CsPt2B2 in I4/mmm was studied in r2SCAN+rVV10, where its density equals 9.04 g/cm³, its energy above competing phases equals 78 meV/atom, its cohesive energy equals 5.21 eV/atom and its states at Fermi level equals 0.27 per eV per atom.
Within r2SCAN, Ho2RuPt in P21/m is found to have a density of 11.72 g/cm³, an energy above competing phases of 104 meV/atom and a states at Fermi level of 0.70 per eV per atom.
RaPtP in P21/c was studied in r2SCAN, where its density equals 9.46 g/cm³, its energy above competing phases equals -100 meV/atom, its cohesive energy equals 4.64 eV/atom and its states at Fermi level equals 0.03 per eV per atom.
YInSe2 in P63/mmc was studied in r2SCAN, where its density equals 5.25 g/cm³ and its cohesive energy equals 4.40 eV/atom.
Within PBEsol, Na3NO4 in R3c is found to have a density of 2.70 g/cm³.
Li2Sr3Rh7 in R-3m was studied in r2SCAN, where its density equals 7.63 g/cm³, its cohesive energy equals 4.10 eV/atom and its states at Fermi level equals 0.63 per eV per atom.
NpAu2Sn in Fm-3m was studied in r2SCAN, where its density equals 14.04 g/cm³ and its cohesive energy equals 4.07 eV/atom.
BaZnBr4 in Pbcn was studied in r2SCAN+rVV10, where its density equals 4.44 g/cm³, its energy above competing phases equals 13 meV/atom and its cohesive energy equals 3.41 eV/atom.
Gd2Ru2Al in Cmce was studied in r2SCAN, where its density equals 8.87 g/cm³, its energy above competing phases equals 9 meV/atom, its cohesive energy equals 5.30 eV/atom and its states at Fermi level equals 0.58 per eV per atom.
Within r2SCAN, TiNbPt8 in R-3m is found to have a density of 18.39 g/cm³, an energy above competing phases of 30 meV/atom, a cohesive energy of 6.32 eV/atom and a states at Fermi level of 0.55 per eV per atom.
CrTi6S8 in Pm was studied in r2SCAN, where its density equals 4.08 g/cm³, its energy above competing phases equals 53 meV/atom, its cohesive energy equals 5.17 eV/atom and its states at Fermi level equals 0.39 per eV per atom.
Within r2SCAN, PbNbS2 in P63/mmc is found to have a density of 6.87 g/cm³, an energy above competing phases of -21 meV/atom, a cohesive energy of 4.84 eV/atom and a states at Fermi level of 0.30 per eV per atom.
alpha-PbO2-type SnO2 in Pbcn was studied in r2SCAN, where its density equals 7.03 g/cm³, its energy above competing phases equals 17 meV/atom and its cohesive energy equals 4.83 eV/atom. As measured, SnO2 (P42/mnm) has a cohesive energy of 330 kcal/mol, or 4.77 eV per atom (atomization energy per formula unit). As measured, SnO2 (tetragonal, hexagonal or orthorhombic) has a density of 6.95 g/cm³.
PaON in Pnma was studied in r2SCAN, where its density equals 11.46 g/cm³ and its cohesive energy equals 7.46 eV/atom.
TlSe-type InGaSe2 was studied in r2SCAN+rVV10, where its density equals 5.62 g/cm³, its energy above competing phases equals 86 meV/atom and its cohesive energy equals 3.35 eV/atom.
YbUO4 in R-3m was studied in r2SCAN+rVV10, where its density equals 10.57 g/cm³, its energy above competing phases equals -31 meV/atom, its cohesive energy equals 6.96 eV/atom and its states at Fermi level equals 0.68 per eV per atom.
LaCuPb in P63mc was studied in r2SCAN, where its density equals 8.93 g/cm³, its energy above competing phases equals 24 meV/atom, its cohesive energy equals 4.08 eV/atom and its states at Fermi level equals 0.10 per eV per atom.
LiCaPtSb in F-43m was studied in r2SCAN, where its density equals 7.92 g/cm³, its cohesive energy equals 3.83 eV/atom and its states at Fermi level equals 0.02 per eV per atom.
Y2Tc in I4/mcm was studied in PBE, where its density equals 6.14 g/cm³, its energy above competing phases equals 104 meV/atom, its cohesive energy equals 5.09 eV/atom and its states at Fermi level equals 1.21 per eV per atom.
LiTaWO6 in R3 was studied in r2SCAN+rVV10, where its density equals 7.58 g/cm³, its energy above competing phases equals 21 meV/atom and its cohesive energy equals 6.63 eV/atom.
Zn3(BO3)(PO4) in Cm was studied in r2SCAN, where its density equals 4.42 g/cm³, its energy above competing phases equals 2 meV/atom and its cohesive energy equals 4.91 eV/atom. In experiments on Zn3(BO3)(PO4) (Cm), the density is 4.442 g/cm³ (monoclinic, calculated from X-ray cell).
SnMo6Se8 Chevrel phase was studied in r2SCAN+rVV10, where its density equals 7.04 g/cm³, its energy above competing phases equals 31 meV/atom, its cohesive energy equals 4.65 eV/atom and its states at Fermi level equals 0.43 per eV per atom.
UNpO6 in Fmmm was studied in r2SCAN, where its density equals 6.55 g/cm³, its energy above competing phases equals -1 meV/atom and its cohesive energy equals 6.46 eV/atom.
Ba2Rh in Cmcm was studied in PBE, where its density equals 5.12 g/cm³, its energy above competing phases equals 37 meV/atom, its cohesive energy equals 3.27 eV/atom and its states at Fermi level equals 1.35 per eV per atom.
Within r2SCAN, ScCu2Al in Fm-3m is found to have a density of 5.67 g/cm³, an energy above competing phases of -18 meV/atom, a cohesive energy of 4.29 eV/atom and a states at Fermi level of 0.36 per eV per atom.
NaAl3Ti2O9 in R-3 was studied in r2SCAN, where its density equals 3.81 g/cm³ and its cohesive energy equals 6.25 eV/atom.
Within r2SCAN, Ti5(CN2)N4 in R-3m is found to have a density of 4.80 g/cm³, a cohesive energy of 6.48 eV/atom and a states at Fermi level of 0.42 per eV per atom.
Within r2SCAN, Ge3Ir2Te3 in R-3 is found to have a density of 8.95 g/cm³, an energy above competing phases of -44 meV/atom and a cohesive energy of 4.49 eV/atom.
Within r2SCAN, HoNi4As2 in P42/mnm is found to have a density of 9.49 g/cm³ and a states at Fermi level of 0.70 per eV per atom.
Within rev-vdW-DF2, chalcopyrite-type ZnSiP2 is found to have a density of 3.38 g/cm³ and an energy above competing phases of -141 meV/atom. In the lab, it shows a density of 3.39 g/cm³ (X-ray).
BaCeN2 in P4/nmm was studied in r2SCAN, where its density equals 6.07 g/cm³, its energy above competing phases equals 25 meV/atom and its cohesive energy equals 5.15 eV/atom.
Hg3S2F2 in I213 was studied in r2SCAN+rVV10, where its density equals 8.83 g/cm³, its energy above competing phases equals -62 meV/atom and its cohesive energy equals 2.37 eV/atom. When it is measured, the density is 8.64 g/cm³ (powder, pycnometry).